{"compound": "O interstitial in amorphous InGaZnO4 (cooling rate 270 K/ps)", "system": "site of a peroxide dumbbell at defect charge 0, one O lying 1.95 Å from Ga and 2.02 Å from Zn, its partner 1.95 Å from Zn and 2.15 Å from In", "method": "HSE", "remark": "a learned potential made the glass; not checked against measurements, and a related check on crystals missed; a single hole may be bound too weakly; one site in one model", "U_eff [eV]": -0.75}
{"compound": "dehydrated amorphous SiO2 with strained, exposed Si sites and 1.4 free OH/nm²", "system": "O atom (in CH3O3S; bonded to S, and to Si of the surface) of reacted MeSO3H (split into CH3O3S (on Si) and H (on O)), adsorbate coverage of 0.69 per nm²", "method": "HSE06 ΔSCF on r2SCAN+rVV10 geometries", "remark": "not checked against measurements; one small patch, and a learned potential made the glass; the surface is metastable, as it has a lower form; other products may be lower", "O 1s binding energy shift relative to O bonded to S in gas-phase methanesulfonic acid [eV]": 1.01}
{"compound": "reaction Ru(C6H6)(tmm)(g) + 8 N2O(g) → Ru(s) + C6H6(g) + 4 CO2(g) + 3 H2(g) + 8 N2(g)", "system": "tmm: trimethylenemethane", "method": "optB88-vdW//rev-vdW-DF2", "remark": "this method missed its lab check, putting depositions too far uphill", "reaction energy from total electronic energies [eV]": -20.42, "ΔG_rxn (200 °C, each gas at 1 bar) [eV]": -25.92, "ΔG_rxn (300 °C, each gas at 1 bar) [eV]": -26.88, "ΔG_rxn (400 °C, each gas at 1 bar) [eV]": -27.87}